DFT results

SiH(NMe2)3 adsorbed on Ru(0001), with a quarter layer of O in hcp hollows (2×2), non-dissociative adsorption, θ = 0.99 nm⁻² / r2SCAN+rVV10 (remark: at best metastable, as a reacted form is lower in r2SCAN+rVV10) / shortest interfacial H-Ru bond, adsorbate H to substrate Ru: 2.02 Å / largest Si-H bond length change, adsorbed minus free molecule: 0.192 Å / largest C-H bond length change, adsorbed minus free molecule: 0.035 Å / largest Si-N bond length change, adsorbed minus free molecule: -0.015 Å
BMe3 adsorbed on bare RuAl(110), non-dissociative adsorption, θ = 1.00 nm⁻² / rev-vdW-DF2 / shortest interfacial H-Ru bond, adsorbate H to substrate Ru: 1.86 Å